Computed values

- surface reaction Co(CH2CHCH2)(CO)2_ads → Co(CH2CHCH2)(CO)_ads + CO_ads at the Co/Si-terminated (100) surface of CoSi: harmonic transition-state theory on rev-vdW-DF2 (remark: this method missed its lab check on barriers; the barrier may be too low, as DFT didn't follow the whole path) log10 of the forward rate constant in s⁻¹ (200 °C) 10.5, log10 of the forward rate constant in s⁻¹ (300 °C) 10.9, log10 of the forward rate constant in s⁻¹ (400 °C) 11.2, log10 of the backward rate constant in s⁻¹ (300 °C, per site at unit coverages) 5.6
- CH3CH(CH3)NCHCHNC(CH3)CH3* → CH3CH(CH3)NCHCHNC(CH2)CH3* + H* on Ni/Si-terminated NiSi(111): harmonic transition-state theory on r2SCAN+rVV10//rev-vdW-DF2 (remark: the same calculation in rev-vdW-DF2 missed its lab check on barriers; the surface itself rearranges) log10 of the forward rate constant in s⁻¹ (200 °C) 3.7, log10 of the forward rate constant in s⁻¹ (300 °C) 5.3, log10 of the forward rate constant in s⁻¹ (400 °C) 6.5
- Al(CH3)2* dissociation into Al(CH3)* and CH3* on Cu(111): harmonic transition-state theory on RPBE//rev-vdW-DF2 log10 of the forward rate constant in s⁻¹ (200 °C) 4.3, log10 of the forward rate constant in s⁻¹ (300 °C) 5.6, log10 of the forward rate constant in s⁻¹ (400 °C) 6.5, log10 of the backward rate constant in s⁻¹ (300 °C, per site at unit coverages) 10.4
- Ti(NH3)Br2* → Ti(NH3)Br* + Br* on N/Ti-terminated TiN(100): harmonic transition-state theory on RPBE//rev-vdW-DF2 log10 of the forward rate constant in s⁻¹ (200 °C) 4.2, log10 of the forward rate constant in s⁻¹ (300 °C) 5.9, log10 of the forward rate constant in s⁻¹ (400 °C) 6.9